* Bi2NiTi4 [I4/mcm, no. 140], NM calculation: r2SCAN density 8.22 g/cm³, cohesive energy 4.32 eV/atom, states at Fermi level 0.96 per eV per atom
* Cs3P2I9 [P-3m1]: r2SCAN+rVV10 density 4.76 g/cm³, energy above competing phases 6 meV/atom, cohesive energy 2.45 eV/atom
* bismuth diselenide (BiSe2) [C2/m, no. 12]: r2SCAN+rVV10 density 7.30 g/cm³, energy above competing phases 15 meV/atom, cohesive energy 3.00 eV/atom
* D023 MnPd3 [I4/mmm]: r2SCAN density 10.46 g/cm³, energy above competing phases -4 meV/atom, cohesive energy 4.25 eV/atom, states at Fermi level 0.77 per eV per atom
* YCoW2O8 [P1]: r2SCAN+U density 7.49 g/cm³, energy above competing phases 37 meV/atom
* TiTa3C4 [Pm-3m]: r2SCAN density 12.18 g/cm³, energy above competing phases 0 meV/atom, cohesive energy 8.16 eV/atom, states at Fermi level 0.29 per eV per atom
* Fe65Si63 [Pm-3m, no. 221]: r2SCAN density 6.91 g/cm³, cohesive energy 4.93 eV/atom, states at Fermi level 0.111 per eV per atom
* IrSnSe [P2_1/c, no. 14]: r2SCAN+rVV10 density 10.71 g/cm³, energy above competing phases 0 meV/atom, cohesive energy 5.06 eV/atom
* Pt24FeCa7O48 [Cmmm, no. 65]: r2SCAN density 10.18 g/cm³, energy above competing phases 7 meV/atom, cohesive energy 4.84 eV/atom
* samarium aluminate perovskite: HSE06 density 7.18 g/cm³, energy above competing phases -21 meV/atom; vs experiment: density = 7.18 g/cm³ (perovskite)
* iridium disulfide (IrS2) [P-3m1, no. 164]: r2SCAN density 8.05 g/cm³, energy above competing phases 142 meV/atom, cohesive energy 4.70 eV/atom, states at Fermi level 0.47 per eV per atom; vs experiment: IrS2 (Pnma): cohesive energy = 4.77 eV per atom; IrS2 (orthorhombic, Pnma): density = 8.43 g/cm³
* Pt2MgLi3 [Fmmm, no. 69]: r2SCAN+rVV10 density 8.68 g/cm³, energy above competing phases 26 meV/atom, cohesive energy 3.70 eV/atom, states at Fermi level 0.27 per eV per atom
* ZnCa17Ba9O27 [P3m1, no. 156]: r2SCAN0 density 4.71 g/cm³, energy above competing phases 118 meV/atom
* samarium gallium garnet (Sm3Ga5O12) [Ia-3d, no. 230]: r2SCAN density 6.86 g/cm³, energy above competing phases -39 meV/atom; vs experiment: density = 6.857 g/cm³ (garnet, cubic, 293 K, X-ray)
* AgSb [Pmma, no. 51]: r2SCAN+rVV10 density 8.50 g/cm³, energy above competing phases 105 meV/atom, cohesive energy 2.86 eV/atom, states at Fermi level 0.38 per eV per atom
* Al7RhRu8O32 [P-1]: r2SCAN density 5.65 g/cm³, energy above competing phases 15 meV/atom, cohesive energy 5.45 eV/atom, states at Fermi level 0.15 per eV per atom
* IrMo3 [Pm-3n, no. 223]: r2SCAN density 13.01 g/cm³, energy above competing phases 75 meV/atom, cohesive energy 6.10 eV/atom, states at Fermi level 1.10 per eV per atom
* SnNi3La3 [P6_3/m, no. 176]: r2SCAN density 6.88 g/cm³, energy above competing phases 34 meV/atom, cohesive energy 4.61 eV/atom, states at Fermi level 0.60 per eV per atom
* Fe15Ti16Li [Fm-3m, no. 225]: r2SCAN density 6.56 g/cm³, energy above competing phases 24 meV/atom, cohesive energy 4.77 eV/atom, states at Fermi level 0.19 per eV per atom
* Cu2Gd [P6/mmm, no. 191]: r2SCAN density 8.50 g/cm³, energy above competing phases 9 meV/atom, cohesive energy 4.13 eV/atom, states at Fermi level 0.46 per eV per atom
* Co6SrO11 [P6_3/mmc, no. 194]: r2SCAN density 6.09 g/cm³, energy above competing phases -4 meV/atom, cohesive energy 4.94 eV/atom
* orthorhombic barium metasilicate: r2SCAN density 4.41 g/cm³, energy above competing phases 15 meV/atom, cohesive energy 6.27 eV/atom; vs experiment: density = 4.399 g/cm³ (orthorhombic, 298 K)
* Au10Hf7 [Cmce, no. 64]: r2SCAN density 16.65 g/cm³, energy above competing phases -1 meV/atom, cohesive energy 5.24 eV/atom, states at Fermi level 0.16 per eV per atom
* Ni5Mo [P-62m, no. 189]: r2SCAN density 9.64 g/cm³, energy above competing phases 44 meV/atom, cohesive energy 4.81 eV/atom, states at Fermi level 1.09 per eV per atom